Simulation summary

HSE run on 4H-SiC (P63mc), interstitial Co, 4H polytype, charge 0, spin 1/2, about Cs symmetry, nucleus: C with 4 Si at 1.84 to 1.97 Å and 1 Co at 2.03 Å, 2.03 Å from the atom with the most spin (remark: this charge is never the stable one) finished: principal ¹³C hyperfine value (smallest in size) = 0.25 MHz, principal ¹³C hyperfine value (middle in size) = 5.89 MHz, principal ¹³C hyperfine value (largest in size) = 7.90 MHz, core-polarization part of the isotropic ¹³C hyperfine coupling = -1.90 MHz